Calculations on Fd-3m C(110) on Fd-3m ZnAl2S4(110), fit 2 with r²SCAN+rVV10 yield a d_min (film–substrate) of 1.82 Å.

Calculations on a Fm-3m Al (110)/P63/mmc AgAlO2 (10-10) Schottky contact with r²SCAN+rVV10 with HSE06 band edges (remark: this method failed a lab check: a barrier's change between two metals on one substrate) yield a Schottky barrier to the conduction band of 1.19 eV and a Schottky barrier to the valence band of 1.69 eV.

Calculations on Sc3Si5 on SiGe(001) with r²SCAN with HSE06 band edges yield a Schottky barrier to the conduction band of 0.308 eV and a Schottky barrier to the valence band of 0.726 eV.

With r²SCAN+rVV10, we obtain for a film of Fm-3m DyH2 (110) on Pm-3m RuAl (110), coincidence cell 2 a work of separation W_sep of 2.44 J/m^2, a d_min (film–substrate) of 1.80 Å and a contact potential difference of -3.04 eV.

With r²SCAN+rVV10 with HSE06 band edges, we obtain for I-42d CuGaSe2 (110) covered by Pnma NdGaO3 (001) (remark: 4f levels left out) a valence band offset Ev(film) − Ev(substrate) of -3.13 eV and a conduction band offset Ec(film) − Ec(substrate) of 1.18 eV.

With r²SCAN+rVV10, we obtain for R-3m HgIn(01-12) on Fm-3m TbN(100) a d_min (film–substrate) of 2.36 Å and an interface dipole of 1.22 eV.

Calculations on P21/m HfS3 (001) covered by F-43m ZnTe (110) with r²SCAN+rVV10 with HSE06 band edges yield a valence band offset Ev(film) − Ev(substrate) of 1.20 eV and a conduction band offset Ec(film) − Ec(substrate) of 1.30 eV.

With r²SCAN+rVV10, we obtain for a film of Pm-3m CsPbBr3 (110) on P63/mmc WS2 (0001) a work of separation W_sep of 0.176 J/m^2, a d_min (film–substrate) of 3.28 Å and an interface dipole of 0.234 eV.

With r²SCAN+rVV10, we obtain for GeS monolayer in contact with TaSe2 an unrelaxed interfacial cleavage energy of 0.313 J/m^2, an interfacial separation d_int of 3.22 Å, a contact work function of 5.59 eV and a vacuum-level shift ΔE_vac upon sheet adsorption of -0.271 eV.

Calculations on Fm-3m ScS(100) on Fm-3m HfB12(100) with r²SCAN+rVV10 yield a work of separation W_sep of 2.33 J/m^2, a d_min (film–substrate) of 2.05 Å and a contact potential difference of -2.00 eV.

Calculations on a film of Fm-3m TiC (100) on 6H SiC (10-10) with r²SCAN+rVV10 yield a d_min (film–substrate) of 1.48 Å and an interface dipole of -0.387 eV.

With r²SCAN+rVV10, we obtain for a film of P4/nmm PbClF (001) on C2/m Al2O3 (100) a work of separation W_sep of 0.324 J/m^2, a d_min (film–substrate) of 2.80 Å and an interface dipole of -0.306 eV.

With r²SCAN, we obtain for monoclinic Ge(TeO3)2 (P21/c, no. 14) a net magnetic moment μ of 0.00 Bohr magnetons per atom.

Calculations on the BaTiO3/BaSnO3 heterojunction, coherently strained to (001)-oriented Sr0.5Ca0.5ZrO3 with a dielectric-dependent hybrid + SOC (remark: this method failed a lab check: barrier for electrons) yield a conduction band offset Ec(second layer) − Ec(first layer) of -0.518 eV.

With r²SCAN+rVV10 with HSE06 band edges, we obtain for an I41/amd Sn (100)/Ibam Ba2ZnAs2 (010) Schottky contact (remark: this method failed a lab check: a barrier's change between two metals on one substrate) a Schottky barrier to the conduction band of 0.0751 eV and a Schottky barrier to the valence band of 1.04 eV.

With r²SCAN+rVV10 with HSE06 band edges, we obtain for a Fm-3m TiN (100)/Pm-3m SrTiO3 (100) Schottky contact (remark: this method failed a lab check: a barrier's change between two metals on one substrate) a Schottky barrier to the conduction band of 0.118 eV and a Schottky barrier to the valence band of 3.22 eV.

With r²SCAN+rVV10 with HSE06 band edges, we obtain for the 2D heterostructure WTeSe/PbI2 (remark: this method failed a lab check: barrier for holes) a valence band offset Ev(bottom layer) − Ev(top layer) of -1.40 eV.

Calculations on a film of P63/mmc InSe (0001) on Fm-3m CdO (100) with r²SCAN+rVV10 yield a work of separation W_sep of 0.467 J/m^2, a d_min (film–substrate) of 2.99 Å and an interface dipole of -0.216 eV.

With HSE06 + SOC, we obtain for the In0.0625Al0.5625Ga0.375N/Ga0.875In0.125N heterojunction, coherently strained to (0001)-oriented GaN (remark: this method failed a lab check: barrier for holes) a valence band offset Ev(first layer) − Ev(second layer) of -0.409 eV.

With r²SCAN with HSE06 band edges, we obtain for the IrO2/InAlAs2 (110) interface (remark: this method failed a lab check: a barrier's change between two contacts on one III–V crystal; this method failed a lab check: a barrier's change between two nitrides or other such compounds on Si or Ge) a Schottky barrier to the conduction band of -0.0742 eV and a Schottky barrier to the valence band of 1.43 eV.

Calculations on the 2D heterostructure Bi2Te3/HfNBr with r²SCAN+rVV10 with HSE06 band edges (remark: this method failed a lab check: barrier for holes) yield a valence band offset Ev(bottom layer) − Ev(top layer) of -1.40 eV.

With r²SCAN+rVV10 with HSE06 band edges, we obtain for a Fm-3m TiC (100)/P21/c NdCuS2 (110) Schottky contact (remark: this method failed a lab check: a barrier's change between two metals on one substrate; 4f levels left out) a Schottky barrier to the conduction band of 1.28 eV and a Schottky barrier to the valence band of 0.786 eV.

With r²SCAN+rVV10 with HSE06 band edges, we obtain for Cmce KO(111) on P2/c ScNbO4(010) a valence band offset Ev(film) − Ev(substrate) of 2.86 eV and a conduction band offset Ec(film) − Ec(substrate) of 1.96 eV.

With r²SCAN+rVV10, we obtain for a film of Fm-3m Ag (110) on R-3m RbLuS2 (10-14) a d_min (film–substrate) of 2.55 Å and an interface dipole of 1.48 eV.